Computed values

BaSrUCoO6 [No. 216] by r²SCAN → volume per atom 14 A^3/atom
ZrCoGa [P-62m] by PBEsol → volume per atom 15 A^3/atom
ordered In0.25Ga0.5Al0.25P [No. 156] by HSE06 → volume per atom 22 A^3/atom
Sc6Ga2N [No. 225] by r²SCAN+rVV10 → volume per atom 19 A^3/atom
CdHg2Zn3Se6 [Pmm2] by MACE-MPA-0 (machine-learned potential) → volume per atom 27 A^3/atom
CoAs2O6 [P-31m] by PBEsol (remark: not the ground state) → volume per atom 10 A^3/atom
HfPt2Au [No. 123] by MACE-MPA-0 (machine-learned potential) → volume per atom 17 A^3/atom
RuPt4Al2 [No. 107] by r²SCAN → volume per atom 15 A^3/atom
TaWN [No. 129] by HISS → volume per atom 12 A^3/atom
AgBiOS [P4/nmm] by r²SCAN+D3(BJ) → volume per atom 18 A^3/atom
SrAgF4 [I4/mcm] by r²SCAN → volume per atom 15 A^3/atom
CrRu3 [P63/mmc] by SevenNet-0 (machine-learned potential) → volume per atom 14 A^3/atom